Simulation summary

r²SCAN predicts that Cu6Zn5Si (#65) has a ρλ along the worst axis of 12.1 ×10⁻¹⁶ Ω m².
r²SCAN gives La2Mg4RuPd (Amm2) a ρλ along the worst axis of 47.7 ×10⁻¹⁶ Ω m².
r²SCAN predicts that ScIrGaAl4 (P4/mmm) has a ρλ along the worst axis of 29.0 ×10⁻¹⁶ Ω m².
r²SCAN gives BaZnGa (#64) a ρλ along the worst axis of 51.2 ×10⁻¹⁶ Ω m².
r²SCAN gives ordered Sr0.25Ca0.75Zn2 (#160) a ρλ along the worst axis of 12.3 ×10⁻¹⁶ Ω m².
r2SCAN+rVV10 predicts that Hf4Bi3Te (#59) has a ρλ along the worst axis of 27.6 ×10⁻¹⁶ Ω m².
r2SCAN+rVV10 predicts that Ag2CuGeTe4 (I-4) has a ρλ along the worst axis of 27.6 ×10⁻¹⁶ Ω m².
r²SCAN gives Nb3Rh3Pd2 (#47) a ρλ along the worst axis of 17.3 ×10⁻¹⁶ Ω m².
r²SCAN predicts that La2Pd4Al3 (Cmce) has a ρλ along the worst axis of 27.8 ×10⁻¹⁶ Ω m².
r²SCAN predicts that SrIrZnGa2 (#123) has a ρλ along the worst axis of 23.0 ×10⁻¹⁶ Ω m² and a transport spin polarization Pt of 17 %.
r²SCAN predicts that Fe6CoPt (#166) has a ρλ along the worst axis of 12.5 ×10⁻¹⁶ Ω m² and a transport spin polarization Pt of 81 %.
r²SCAN gives ordered Ba0.75Ca0.25Mg (#123) a ρλ along the worst axis of 27.5 ×10⁻¹⁶ Ω m².
r²SCAN gives Ag3Au8Zn2 (#65) a ρλ along the worst axis of 17.6 ×10⁻¹⁶ Ω m².
r²SCAN gives Hf3Cu6Ga5 (#71) a ρλ along the worst axis of 22.4 ×10⁻¹⁶ Ω m².
r²SCAN gives LaMg5Rh6 (#65) a ρλ along the worst axis of 14.7 ×10⁻¹⁶ Ω m².
r2SCAN+rVV10 gives Ba4Pd (I4/mmm) a ρλ along the worst axis of 60.3 ×10⁻¹⁶ Ω m².
r²SCAN gives Y3Pd2Sn4 (#12) a ρλ along the worst axis of 28.8 ×10⁻¹⁶ Ω m².
r²SCAN predicts that CaAg6Ga2 (P4/mmm) has a ρλ along the worst axis of 17.8 ×10⁻¹⁶ Ω m².
r²SCAN predicts that Mg6AgIn2 (#12) has a ρλ along the worst axis of 13.1 ×10⁻¹⁶ Ω m².
r²SCAN predicts that Ca2Rh3PdSn4 (P-4m2) has a ρλ along the worst axis of 25.0 ×10⁻¹⁶ Ω m².
r²SCAN gives Zr3Al4C6 (R-3m) a ρλ along the worst axis of 253 ×10⁻¹⁶ Ω m².
r²SCAN predicts that CaEu2Al2Ge4 (#12) has a ρλ along the worst axis of 262 ×10⁻¹⁶ Ω m² and a transport spin polarization Pt of 53 %.
r²SCAN predicts that LaPd2Zn (#62) has a ρλ along the worst axis of 23.6 ×10⁻¹⁶ Ω m².
r²SCAN gives Ca2Rh5ZnB2 (P4/mbm) a ρλ along the worst axis of 29.2 ×10⁻¹⁶ Ω m².